DFT results

Q: What does LAK on r2SCAN geometries give for an O atom (bonded to 1 In, 1 Ga and 2 Zn; 3.27 Å from the defect) at interstitial H (charge -1; as a hydroxyl; nearest metals Ga at 2.5 Å, In at 2.6 Å, In at 2.8 Å, In at 2.8 Å and In at 3.1 Å) in reduced-density amorphous InGaZnO4 (ρ = 5.24 g cm⁻³) (remark: such values missed their lab check; a learned potential made the glass; metals trap two of the electrons, and in HSE06 such forms are almost never as stable as charge +1)?
A: The ¹⁷O quadrupolar coupling constant C_Q is -2.05 MHz.

Task: estimate the ωB97X-D3(BJ) result for gaseous MgCp(SH)⁺ (doublet, cation of: (cyclopentadienyl)(sulfanyl)magnesium).
Answer: length of the shortest bond between central Mg and ligand C 2.429 Å, longest Mg–C distance from the central atom to a ligand 2.461 Å, R_Mg–S 2.233 Å and angle at Mg between the Cp ring center and S 175 degrees

Task: estimate the hybrid DFT (HSE06) result for Mg_{Si}-Vac_{O} in low quartz (SiO2) (charge -1, spin 1/2, about C1 symmetry, nucleus: O with 1 Si at 1.56 Å and 1 Mg at 1.85 Å, 3.99 Å from the atom with the most spin).
Answer: smallest-magnitude principal value of the ¹⁷O hyperfine tensor -5.70 MHz, ¹⁷O principal hyperfine coupling constant (middle by magnitude) -5.77 MHz, largest-magnitude principal value of the ¹⁷O hyperfine tensor -9.87 MHz and A_iso^core(¹⁷O) 0.89 MHz

Q: What does DFT (PBEsol) give for (Sc, Ta)-codoped t-ZrO2 (P42/nmc) with dopants on 6.25% and 6.25% of cation sites, respectively (0 GPa, Zr28Sc2Ta2O64 quasirandom supercell, single configuration) (remark: not checked against measurements)?
A: The ε∞ (mean) is 5.58.

Q: What does r2SCAN+rVV10//rev-vdW-DF2 give for decomposition of adsorbed SiH3N(CH3)2 to adsorbed N(CH3)2 and adsorbed SiH3 on the Mo(110) surface (remark: the same calculation in rev-vdW-DF2 missed its lab check; it probably has a faster way to split)?
A: The intrinsic activation energy of the surface step, from the adsorbed reactant is 0.53 eV and the transition-state energy relative to the gas-phase reactant is -2.81 eV.

Task: estimate the r2SCAN+rVV10 result for the reaction [C4H9S]* + MoCl5 → Cl* + [C4H9S]MoCl4 at a full inhibitor layer of butanethiol (bound by BuSH + OH* → C4H9S* + H2O; 3.0 per nm²) on m-ZrO2(-111) hydroxylated with 4.5 bridging OH nm⁻² (surface cell area 1.33 nm²) (remark: not checked against measurements).
Answer: net reaction energy with reactants and products at infinite separation -0.39 eV

Q: What does rev-vdW-DF2 give for the band of the less bonded N-H stretch of hydrogen-bonded NH2 bonded to Al (one mode per cell) at the reacting site after the step N-H* + SiMe3(NMe2) → N-SiMe3* + HNMe2 on AlN(10-10), with one NH2 on each top Al and one H on each top N (0.9 nm² cell) (remark: the product may have lower forms)?
A: The mean internuclear distance r of the bonds taking part in the stretch is 1.019 Å.

Q: What does DD-r2SCAN give for Sn_{Si}-Si_{i} in diamond cubic Si in Fd-3m (total magnetic moment 1 μB for q = +1 and 0 μB for q = 0, metastable configuration at q = +1) (remark: one charge is never the lowest (negative U); it has rearranged away from the named sites; the pair isn't bound at some charges; such values missed their lab check)?
A: The vertical transition energy for radiative electron capture, initial charge state +1 is 0.26 eV, the vertical optical ionization energy, electron to the conduction band, initial charge state 0 is 1.00 eV, the photon energy of vertical emission on hole capture at charge 0, if radiative is 0.15 eV and the vertical photoionization energy for hole emission from charge state +1 is 0.89 eV.

Q: What does scalar-relativistic r2SCAN give for the Cr–Pt pair (neutral atoms, isolated) (lowest state found, referenced to the free atoms) (remark: not checked against measurements)?
A: The V(r = 0.7 Å) is 717.1 eV, the V(r = 0.8 Å) is 408.2 eV and the V(r = 0.9 Å) is 240.1 eV.

Q: What does ωB97M-V//r2SCAN+rVV10 give for the reaction O-H* + Ti(OiPr)4 → O-Ti(OiPr)3* + iPrOH (first ligand exchange) on amorphous Ta2O5 with 4.7 OH per nm² (1.27 nm² cell) (remark: not checked against measurements; one patch of a glass that a learned potential made)?
A: The binding energy before reaction (negative if bound) is -2.40 eV, the net reaction energy including product desorption, from separated reactants to separated products is -1.15 eV, the reaction energy ΔE, separated reactants → separated products, at the most favorable site found is -1.64 eV, the energy of reaction from isolated reactants to adsorbed products, before any product desorbs is -2.14 eV and the desorption energy of the gaseous product is 0.98 eV.

Task: estimate the HSE06-D3(BJ)//r2SCAN+rVV10 result for dicarbonyl(cyclopentadienyl)(ethyl)ruthenium adsorbed on a-Al2O3 with an OH site density of 7.2 sites/nm² (surface cell area 1.11 nm²) (remark: not checked against measurements; includes a surface proton's move; one patch of a glass that a learned potential made; the slab has a lower form).
Answer: non-dissociative adsorption energy (negative if bound) -1.04 eV

Task: estimate the r2SCAN+rVV10//rev-vdW-DF2 result for CH3NH(ads) → CH3(ads) + NH(ads) on Si-terminated t-MoSi2(112) (remark: not checked against measurements).
Answer: energy of reaction with all species adsorbed separately -0.92 eV

Q: What does ωB97M-V//ωB97X-D3(BJ) give for the gas-phase dissociation ZnEt(OSiMe3)⁺ → Zn(OSiMe3) + C2H5⁺ (remark: not checked against measurements)?
A: The reaction energy for dissociation at 0 K is 2.31 eV.

Q: What does HSE06 on r2SCAN+rVV10 geometries give for an unsupported 6-cation-layer HfO2 (100) slab cleaved from the monoclinic P21/c phase (bare slab subjected to a biaxial strain of -1.5%) (remark: this method missed its lab check; the k-mesh can miss a band edge)?
A: The ionisation potential from the bulk valence band maximum averaged over the two faces is 8.63 eV.

Task: estimate the r2SCAN ΔSCF on r2SCAN+rVV10 geometries result for a C atom (in C4H9O; bonded to 2 H, O and C) of reacted butanal (turned into C4H9O (with H from the slab, on Si)) on H-terminated Si0.5Ge0.5(100)-(2×1) (one H per dimer atom) (surface coverage 0.82 nm⁻²) (remark: one random arrangement of the alloy; other products may be lower).
Answer: binding energy Eb of the carbon 1s level with respect to the vacuum level of the surface without adsorbates (calibrated to one measured line) 290.74 eV

Q: What does LAK on r2SCAN geometries give for a Ga atom (neighbours O at 1.84, 1.87 and 1.98 Å; nearest metal Ga at 2.86 Å; 1.95 Å from the defect) with the most spin in its sphere at an O vacancy holding one H (charge 0; as H on metal; the missing O was bonded to 2 Ga and 1 Zn; nearest metals Ga at 1.6 Å, Ga at 2.0 Å, Zn at 2.2 Å, Ga at 3.3 Å and Ga at 3.5 Å) in amorphous Ga-Zn-O with Ga:Zn = 1:1 (remark: not checked against measurements; a learned potential made the glass; it may ionize in a larger cell; the isotropic part lacks core polarization; this form is never the stable one in HSE06)?
A: The isotropic ⁶⁹Ga hyperfine interaction A_iso is 3845 MHz, the gallium-69 principal hyperfine value of least magnitude is 3769 MHz, the ⁶⁹Ga hyperfine principal value (intermediate in magnitude) is 3770 MHz and the largest-magnitude principal value of the ⁶⁹Ga hyperfine tensor is 3997 MHz.

Task: estimate the LAK result for interstitial N in a stack of orthorhombic Hf0.5Zr0.5O2 between TiN(111) electrodes with 5.6 more O per nm² (1.4 Å from the terminating plane of the electrode at interface 2, density per area 6.3×10¹³ cm⁻²) (remark: one site in one model; the defect moves or rebonds away from this site).
Answer: defect-induced gain in Bader electrons of the electrode -1.03 and Bader charge of the N atom -1.79 e

Task: estimate the DFT (r2SCAN) result for an O atom (bonded to 3 Ga; 3.30 Å from the defect) at an O vacancy holding two H (charge 0; as two H on metals; the missing O was bonded to 3 Ga; nearest metals Ga at 1.6 Å, Ga at 1.8 Å, Ga at 2.7 Å, Ga at 2.8 Å and Ga at 3.4 Å) in amorphous Ga2O3 (remark: not checked against measurements; a learned potential made the glass; with the core hole its sign may differ).
Answer: initial-state oxygen 1s core-electron binding energy minus its mean value in the film without defects -0.29 eV and initial-state chemical shift of the O 1s XPS binding energy from the same atom's defect-free value -0.44 eV

Q: What does rev-vdW-DF2 give for Ag in place of one Co atom in the top plane of the ferromagnetic Co(0001) surface (remark: this method missed its lab check on pure metals)?
A: The formation energy of substitutional Ag on the Co site, referenced to solid Ag and ferromagnetic solid Co is 0.35 eV and the segregation energy E_seg with respect to the same type of site at a depth of 4.0 Å (negative if this site is favoured) is -1.23 eV.

Q: What does r2SCAN+rVV10 give for a zero-bias junction of w-ZnO(0001) with N-terminated NbN(111) on both sides (NaCl-type NbN strained onto a film of 8 cation planes, sharp-interface monodomain model, first plane at the tail of the polarization vector) (remark: not checked against measurements; an electrode reconstructed)?
A: The mean net Bader charge on the cations of cation layer 1 is 1.26 e, the mean net Bader charge on the cations of cation layer 2 is 1.26 e, the mean net Bader charge on the cations of cation layer 3 is 1.27 e, the mean net Bader charge on the cations of cation layer 4 is 1.27 e, the mean net Bader charge on the cations of cation layer 5 is 1.27 e and the mean net Bader charge on the cations of cation layer 6 is 1.27 e.

Q: What does DFT (r2SCAN) give for an O atom (bonded to 1 Ga and 2 Zn; 3.98 Å from the defect) at interstitial H (charge -1; as a hydroxyl; nearest metals Zn at 2.5 Å, Zn at 2.5 Å, In at 2.6 Å, In at 2.9 Å and In at 3.0 Å) in amorphous InGaZnO_x (In/Ga/Zn molar ratio 4/2/3) (remark: such values missed their lab check; a learned potential made the glass; it may ionize in a larger cell; metals trap two of the electrons, and in HSE06 such forms are almost never as stable as charge +1)?
A: The ¹⁷O quadrupolar coupling constant C_Q is 4.89 MHz and the quadrupolar asymmetry parameter ηQ is 0.73.

Task: estimate the DLPNO-CCSD(T)/CBS//B3LYP-D4 plus ωB97M-V/SMD solvation result for the aqueous cleavage of the Si-Si bond of SiH(OSiH3)(SiH3)-SiH3 (a cluster model of silicon's native oxide) by F⁻ (plus 3 explicit H2O, etchant conc. 1 M, proceeding associatively) (remark: this method missed its lab check; the change with temperature is unreliable; B3LYP-D4 and ωB97M-V disagree, so the saddle may be misplaced).
Answer: common logarithm of the transition-state theory (TST) rate per bond per second in 1 molar etchant at 80 °C -0.7

Q: What does r2SCAN with semicore states give for an O atom (bonded to 2 In and 2 Ga at 1.86 to 2.41 Å) in amorphous In-Ga-Zn oxide (In:Ga:Zn = 1:2:1) (defect-free, quenched sample 2) (remark: such values missed their lab check; a learned potential made the glass)?
A: The ¹⁷O quadrupolar coupling constant C_Q is -1.57 MHz.

Q: What does HSE06 on r2SCAN geometries give for an In atom (bonded to 6 O at 2.05 to 2.25 Å) in amorphous In2O3 (defect-free, quenched sample 4) (remark: such values missed their lab check, which had only other elements; a learned potential made the glass; the sign means little, as η is near 1)?
A: The nuclear quadrupole interaction constant C_Q(¹¹⁵In) is 175 MHz.